According to DFT (r2SCAN), the Ga_Zr–Cl_O pair in monoclinic zirconium(IV) oxide (P2₁/c) (charge -2, on the O site with 3 Zr at 2.05 to 2.16 Å, atom: Cl with 1 Ga at 2.54 Å, 4 Zr at 2.56 to 3.11 Å and 9 O at 2.75 to 3.10 Å, part of the defect) has a net Bader charge on Cl in the ground state of -0.73 e.

According to r²SCAN on r²SCAN+rVV10 geometries, a Cl atom (in Cl2Zr; bonded to Zr, and to Si of the surface) of reacted ZrCl4 (split into Cl2Zr (on N and Si) and 2 × Cl (on Si)) on pristine (10-10) facet of β-phase Si₃N₄ (at a coverage of 0.76/nm²) (remark: other products may be lower) has a Cl Bader charge (ground state) of -0.74 e, a final-state partial charge on Cl from Bader analysis, including the charge of the core hole of 0.00 e and a ΔN_Bader of the adsorbate (core-hole state minus ground state, overestimates charge transfer) of 0.29.

At the r²SCAN on r²SCAN+rVV10 geometries level, a Cl atom (in Cl3W; bonded to W; one of 3 alike) of the adsorbed product of the step WCl4* → WCl3* + Cl* (earlier: WCl5 dissociates at its bond to Cl) on clean Cu(111) (at a coverage of 1.14/nm²) (remark: the product may have lower forms) shows a Cl Bader charge (ground state) of -0.50 e, a final-state partial charge on Cl from Bader analysis, including the charge of the core hole of 0.00 e, a ΔN_Bader of the adsorbate (core-hole state minus ground state, overestimates charge transfer) of 0.80 and a peak-to-peak variation of the initial-state chlorine 2p3/2 shift among like atoms of 0.27 eV.

At the r²SCAN on r²SCAN+rVV10 geometries level, a Cl atom (bonded to 3 Ta of the surface) of reacted AlMe2Cl (split into C2H5Al (on Ta), H (on Ta) and Cl (on Ta)) on clean Ta(110) (at a coverage of 0.81/nm²) (remark: other products may be lower) shows a Cl Bader charge (ground state) of -0.74 e, a final-state partial charge on Cl from Bader analysis, including the charge of the core hole of -0.18 e and a ΔN_Bader of the adsorbate (core-hole state minus ground state, overestimates charge transfer) of 0.52.

At the r²SCAN on r²SCAN+rVV10 geometries level, a Cl atom (bonded to 3 W of the surface) of reacted HfCl4 (split into Cl3Hf (on O and W) and Cl (on W)) on W(110), with half a layer of O in threefold hollows (2×1) (coverage 0.88 per nm²) (remark: other products may be lower) shows a Cl Bader charge (ground state) of -0.54 e, a final-state partial charge on Cl from Bader analysis, including the charge of the core hole of -0.04 e and a ΔN_Bader of the adsorbate (core-hole state minus ground state, overestimates charge transfer) of 0.53.

At the r²SCAN on r²SCAN+rVV10 geometries level, a Cl atom (in Cl3MoO; bonded to Mo) of the adsorbed product of the step MoOCl4 → MoOCl3* + Cl* on clean Pt(111) (at a coverage of 0.94/nm²) (remark: the program warned about the relaxation's electronic state; the product may have lower forms) shows a Cl Bader charge (ground state) of -0.50 e.

At the r²SCAN on r²SCAN+rVV10 geometries level, a Cl atom (in Cl2OV; bonded to V; accepting an H bond from O; Cl-V 2.29 Å) of the adsorbed product of the step O-H* + VOCl3 → O-VOCl2* + HCl on hydroxylated α-Al₂O₃(0001) slab carrying 15.3 bridging OH groups per square nanometer of surface (at a coverage of 0.73/nm²) (remark: the product may have lower forms) shows a Cl Bader charge (ground state) of -0.58 e, a final-state partial charge on Cl from Bader analysis, including the charge of the core hole of 0.07 e and a ΔN_Bader of the adsorbate (core-hole state minus ground state, overestimates charge transfer) of 0.26.

According to r²SCAN on r²SCAN+rVV10 geometries, a Cl atom (bonded to Hf, and to Hf of the surface; accepting an H bond from N; one of 2 alike) of intact adsorbed HfCl4 on aminated monoclinic HfO2(001), with 3.8 bridging NH2 and 3.8 bridging OH per nm² (coverage 0.95 per nm²) (remark: the surface is metastable, as it has a lower form) has a Cl Bader charge (ground state) of -0.67 e, a final-state partial charge on Cl from Bader analysis, including the charge of the core hole of 0.03 e, a ΔN_Bader of the adsorbate (core-hole state minus ground state, overestimates charge transfer) of 0.16 and a peak-to-peak variation of the initial-state chlorine 2p3/2 shift among like atoms of 0.07 eV.

At the r²SCAN on r²SCAN+rVV10 geometries level, a Cl atom (in ClHSSb; bonded to Sb) of the adsorbed product of the step O-SbCl2* + H2S → O-SbCl(SH)* + HCl (earlier: SbCl3 binds at O-H and loses Cl as HCl) on silanol-terminated SiO₂ (α-cristobalite, (101) face) with 4.9 single ≡Si–OH sites per nm² (at a coverage of 0.61/nm²) (remark: the product may have lower forms) shows a Cl Bader charge (ground state) of -0.57 e.

At the r²SCAN on r²SCAN+rVV10 geometries level, a Cl atom (in Cl3Hf; bonded to Hf) of reacted HfCl4 (split into Cl3Hf (on Ga and O) and Cl (on Ga)) on pristine (010) facet of β-phase Ga₂O₃ (at a coverage of 0.73/nm²) (remark: the surface is metastable, as it has a lower form; other products may be lower) shows a Cl Bader charge (ground state) of -0.63 e, a final-state partial charge on Cl from Bader analysis, including the charge of the core hole of 0.10 e and a ΔN_Bader of the adsorbate (core-hole state minus ground state, overestimates charge transfer) of 0.29.